Relaxed structures from a DFT study of dicobalt hexacarbonyl tert-butylacetylene adsorbed on bare TiN(100)

They can include metastable forms and reference structures, such as a clean host or a free molecule. Learned potentials proposed many of the starting structures, and made any amorphous part.

A slab (C12Co2H10N80O6Ti80), relaxed in r2SCAN+rVV10 with the first 80 atoms held:
190
Lattice="13.3585 0 0 0 13.3585 0 0 0 30" pbc="T T F"
N 0 0 5
N 6.679 0 5
Ti 4.676 0.668 5
Ti 11.355 0.668 5
N 2.672 1.336 5
N 9.351 1.336 5
Ti 0.668 2.004 5
Ti 7.347 2.004 5
N 5.343 2.672 5
N 12.023 2.672 5
Ti 3.34 3.34 5
Ti 10.019 3.34 5
N 1.336 4.008 5
N 8.015 4.008 5
Ti 6.011 4.676 5
Ti 12.691 4.676 5
N 4.008 5.343 5
N 10.687 5.343 5
Ti 2.004 6.011 5
Ti 8.683 6.011 5
N 0 6.679 5
N 6.679 6.679 5
Ti 4.676 7.347 5
Ti 11.355 7.347 5
N 2.672 8.015 5
N 9.351 8.015 5
Ti 0.668 8.683 5
Ti 7.347 8.683 5
N 5.343 9.351 5
N 12.023 9.351 5
Ti 3.34 10.019 5
Ti 10.019 10.019 5
N 1.336 10.687 5
N 8.015 10.687 5
Ti 6.011 11.355 5
Ti 12.691 11.355 5
N 4.008 12.023 5
N 10.687 12.023 5
Ti 2.004 12.691 5
Ti 8.683 12.691 5
Ti 0 0 7.112
Ti 6.679 0 7.112
N 4.676 0.668 7.112
N 11.355 0.668 7.112
Ti 2.672 1.336 7.112
Ti 9.351 1.336 7.112
N 0.668 2.004 7.112
N 7.347 2.004 7.112
Ti 5.343 2.672 7.112
Ti 12.023 2.672 7.112
N 3.34 3.34 7.112
N 10.019 3.34 7.112
Ti 1.336 4.008 7.112
Ti 8.015 4.008 7.112
N 6.011 4.676 7.112
N 12.691 4.676 7.112
Ti 4.008 5.343 7.112
Ti 10.687 5.343 7.112
N 2.004 6.011 7.112
N 8.683 6.011 7.112
Ti 0 6.679 7.112
Ti 6.679 6.679 7.112
N 4.676 7.347 7.112
N 11.355 7.347 7.112
Ti 2.672 8.015 7.112
Ti 9.351 8.015 7.112
N 0.668 8.683 7.112
N 7.347 8.683 7.112
Ti 5.343 9.351 7.112
Ti 12.023 9.351 7.112
N 3.34 10.019 7.112
N 10.019 10.019 7.112
Ti 1.336 10.687 7.112
Ti 8.015 10.687 7.112
N 6.011 11.355 7.112
N 12.691 11.355 7.112
Ti 4.008 12.023 7.112
Ti 10.687 12.023 7.112
N 2.004 12.691 7.112
N 8.683 12.691 7.112
N 6.68 -0.001 9.24
Ti 4.669 0.669 9.219
Ti 11.346 0.655 9.239
N 2.668 1.333 9.24
Ti 0.665 1.992 9.224
Ti 7.356 2 9.224
N 5.344 2.67 9.239
N 12.021 2.669 9.239
Ti 3.338 3.344 9.219
Ti 10.013 3.328 9.224
N 1.334 4.006 9.238
N 8.015 4.01 9.24
Ti 6.011 4.673 9.221
Ti 12.692 4.677 9.217
N 4.01 5.345 9.238
N 10.687 5.343 9.238
Ti 2.008 6.012 9.218
Ti 8.687 6.021 9.225
N -0.001 6.684 9.242
N 6.683 6.681 9.242
Ti 4.68 7.348 9.22
Ti 11.347 7.362 9.224
N 2.672 8.017 9.238
N 9.354 8.018 9.248
Ti 0.663 8.697 9.225
Ti 7.369 8.688 9.232
N 5.346 9.351 9.241
Ti 3.329 10.024 9.224
Ti 10.022 10.026 9.245
N 1.331 10.687 9.248
N 8.02 10.689 9.24
Ti 6.024 11.349 9.224
Ti 12.684 11.356 9.245
N 4.007 12.022 9.241
Ti 1.986 12.678 9.231
Ti 8.699 12.69 9.238
N 13.354 13.357 9.24
N 9.351 1.334 9.254
N 12.021 9.355 9.259
N 10.688 12.021 9.261
Ti 6.674 0.003 11.229
Ti 2.671 1.336 11.232
Ti 5.34 2.673 11.23
Ti 12.023 2.676 11.229
Ti 1.337 4.008 11.231
Ti 8.011 4.012 11.234
Ti 4.009 5.343 11.232
Ti 10.689 5.341 11.228
Ti 0.005 6.674 11.232
Ti 6.682 6.681 11.235
Ti 2.676 8.012 11.229
Ti 5.344 9.35 11.232
Ti 4.005 12.022 11.233
Ti 0.014 0.005 11.291
N 11.349 0.693 11.328
Ti 9.339 1.359 11.32
N 11.372 7.33 11.335
Ti 9.355 8.007 11.309
N 0.674 8.659 11.334
Ti 12.027 9.345 11.318
N 10.025 10.011 11.315
Ti 1.34 10.681 11.31
Ti 8.002 10.675 11.293
N 12.692 11.348 11.316
N 8.664 12.712 11.323
N 4.673 0.669 11.382
N 0.671 2.015 11.37
N 7.333 2.011 11.372
N 3.339 3.34 11.385
N 10.02 3.353 11.37
N 6.01 4.677 11.386
N 12.693 4.676 11.381
N 2.007 6.009 11.383
N 8.683 6.003 11.373
N 4.677 7.345 11.383
N 7.339 8.676 11.373
N 3.349 10.013 11.373
N 6.002 11.358 11.37
Ti 10.684 12.028 11.356
N 2.015 12.694 11.37
O 1.086 10.453 13.549
O 8.227 10.793 13.512
O 13.189 13.279 13.522
O 9.693 8.058 13.571
O 9.351 1.334 13.674
C 9.247 11.366 13.686
C 12.138 12.787 13.745
C 10.673 8.6 13.945
C 0.054 10.026 13.937
C 9.808 0.437 14.295
Co 10.604 12.234 14.278
Co 11.986 9.428 14.695
C 10.552 10.644 15.584
H 0.881 12.366 15.663
C 11.696 11.219 15.8
C 12.575 8.269 15.885
H 9.669 10.269 16.067
H 12.296 0.532 16.35
H 1.038 10.777 16.423
O 13.008 7.436 16.552
C 0.674 11.795 16.568
C 12.542 11.798 16.906
C 12.085 13.234 17.194
H 1.232 12.246 17.392
H 11.013 13.274 17.393
H 12.576 9.894 17.971
H 12.618 0.252 18.07
C 12.301 10.933 18.154
H 11.253 10.969 18.453
H 12.911 11.308 18.979

A slab (C12Co2H10N80O6Ti80), relaxed in r2SCAN+rVV10 with the first 80 atoms held:
190
Lattice="13.3585 0 0 0 13.3585 0 0 0 30" pbc="T T F"
N 0 0 5
N 6.679 0 5
Ti 4.676 0.668 5
Ti 11.355 0.668 5
N 2.672 1.336 5
N 9.351 1.336 5
Ti 0.668 2.004 5
Ti 7.347 2.004 5
N 5.343 2.672 5
N 12.023 2.672 5
Ti 3.34 3.34 5
Ti 10.019 3.34 5
N 1.336 4.008 5
N 8.015 4.008 5
Ti 6.011 4.676 5
Ti 12.691 4.676 5
N 4.008 5.343 5
N 10.687 5.343 5
Ti 2.004 6.011 5
Ti 8.683 6.011 5
N 0 6.679 5
N 6.679 6.679 5
Ti 4.676 7.347 5
Ti 11.355 7.347 5
N 2.672 8.015 5
N 9.351 8.015 5
Ti 0.668 8.683 5
Ti 7.347 8.683 5
N 5.343 9.351 5
N 12.023 9.351 5
Ti 3.34 10.019 5
Ti 10.019 10.019 5
N 1.336 10.687 5
N 8.015 10.687 5
Ti 6.011 11.355 5
Ti 12.691 11.355 5
N 4.008 12.023 5
N 10.687 12.023 5
Ti 2.004 12.691 5
Ti 8.683 12.691 5
Ti 0 0 7.112
Ti 6.679 0 7.112
N 4.676 0.668 7.112
N 11.355 0.668 7.112
Ti 2.672 1.336 7.112
Ti 9.351 1.336 7.112
N 0.668 2.004 7.112
N 7.347 2.004 7.112
Ti 5.343 2.672 7.112
Ti 12.023 2.672 7.112
N 3.34 3.34 7.112
N 10.019 3.34 7.112
Ti 1.336 4.008 7.112
Ti 8.015 4.008 7.112
N 6.011 4.676 7.112
N 12.691 4.676 7.112
Ti 4.008 5.343 7.112
Ti 10.687 5.343 7.112
N 2.004 6.011 7.112
N 8.683 6.011 7.112
Ti 0 6.679 7.112
Ti 6.679 6.679 7.112
N 4.676 7.347 7.112
N 11.355 7.347 7.112
Ti 2.672 8.015 7.112
Ti 9.351 8.015 7.112
N 0.668 8.683 7.112
N 7.347 8.683 7.112
Ti 5.343 9.351 7.112
Ti 12.023 9.351 7.112
N 3.34 10.019 7.112
N 10.019 10.019 7.112
Ti 1.336 10.687 7.112
Ti 8.015 10.687 7.112
N 6.011 11.355 7.112
N 12.691 11.355 7.112
Ti 4.008 12.023 7.112
Ti 10.687 12.023 7.112
N 2.004 12.691 7.112
N 8.683 12.691 7.112
N 6.68 0.001 9.239
Ti 4.675 0.665 9.221
Ti 11.356 0.669 9.217
N 2.674 1.338 9.238
N 9.352 1.339 9.237
Ti 0.672 2.005 9.219
Ti 7.35 2.014 9.224
N 5.348 2.675 9.242
N 12.022 2.676 9.243
Ti 3.346 3.34 9.22
Ti 10.012 3.358 9.226
N 1.336 4.009 9.238
N 8.018 4.012 9.246
Ti 6.034 4.685 9.233
Ti 12.681 4.692 9.227
N 4.011 5.343 9.241
Ti 1.993 6.016 9.224
N 6.684 6.679 9.247
N 13.353 6.68 9.247
Ti 4.686 7.342 9.224
N 2.669 8.015 9.241
Ti 0.646 8.673 9.233
Ti 7.358 8.667 9.229
N 5.344 9.349 9.239
N 12.02 9.347 9.246
Ti 3.333 10.019 9.22
Ti 10.025 10 9.227
N 1.332 10.683 9.242
N 8.016 10.683 9.243
Ti 12.688 11.345 9.224
Ti 6.007 11.354 9.219
N 4.005 12.021 9.238
N 10.686 12.02 9.237
Ti 2.004 12.694 9.221
Ti 8.682 12.69 9.218
N 0 13.357 9.239
N 10.685 5.347 9.265
Ti 8.691 6.017 9.251
Ti 11.346 7.344 9.251
N 9.353 8.012 9.266
Ti 0.001 0 11.232
Ti 6.678 0 11.232
Ti 2.674 1.336 11.232
Ti 9.352 1.332 11.228
Ti 5.346 2.672 11.235
Ti 12.028 2.664 11.235
Ti 1.341 4.004 11.228
Ti 4.01 5.342 11.233
Ti 2.669 8.016 11.233
Ti 5.339 9.354 11.228
Ti 1.333 10.687 11.235
Ti 8.009 10.695 11.236
Ti 4.006 12.023 11.232
Ti 10.686 12.028 11.227
N 10.035 3.317 11.326
Ti 8.011 4.001 11.308
N 12.703 4.65 11.326
N 8.685 6.013 11.323
Ti 0.009 6.679 11.309
Ti 6.671 6.678 11.308
N 11.354 7.345 11.323
N 7.334 8.708 11.329
Ti 12.028 9.358 11.308
N 10.004 10.045 11.321
N 4.676 0.668 11.385
N 11.356 0.667 11.38
N 0.672 2.002 11.383
N 7.346 1.993 11.37
N 3.342 3.338 11.383
N 6.002 4.67 11.372
Ti 10.692 5.335 11.356
N 2.014 6.006 11.369
N 4.665 7.352 11.368
Ti 9.347 8.025 11.366
N 0.677 8.688 11.374
N 3.338 10.021 11.382
N 6.007 11.357 11.384
N 12.692 11.366 11.37
N 2.004 12.691 11.385
N 8.682 12.692 11.38
O 8.293 4.054 13.511
O 13.163 6.467 13.535
O 6.846 6.852 13.536
O 11.734 9.309 13.519
C 9.308 4.575 13.828
C 12.145 5.935 13.823
C 7.871 7.368 13.832
C 10.683 8.816 13.764
Co 10.728 5.253 14.514
Co 9.274 8.13 14.462
C 8.655 9.494 15.385
C 11.384 3.956 15.503
C 10.673 7.064 15.518
H 7.035 5.291 15.713
C 9.546 6.476 15.782
O 8.217 10.447 15.861
O 11.848 3.039 16.024
H 11.541 7.503 15.977
H 8.178 4.041 16.224
C 7.671 4.955 16.533
H 7.199 7.625 16.783
C 8.678 6.032 16.934
H 7.033 4.721 17.388
C 7.92 7.237 17.503
H 10.18 4.623 17.661
H 8.601 8.045 17.775
C 9.61 5.477 18.024
H 10.309 6.243 18.365
H 7.38 6.924 18.399
H 9.012 5.15 18.878
